Calculated properties

formula, symmetry, case, functional, result
La16RuPd31B32C16, "I-42m, no. 121", -, "r2SCAN, from the elastic constants", longitudinal sound velocity vl (polycrystalline average) 5.56 km/s; shear-wave speed in the polycrystal 2.72 km/s; elastic Debye temperature 382 K
Ni19Ge12(101) surface, "C2, no. 5", ISPIN = 1, r²SCAN, γ_surf 1.65 J/m^2